compound  symmetry  case  functional  volume [Å³/atom]
Li2TiBr6  P-31m  -  PET-OMAD-S+D3(BJ) (machine-learned potential)  23
W-Pt-Al-Cu compound W2Pt2AlCu  P2_1/m  biaxially strained by -1% in the (001) plane  PBEsol  14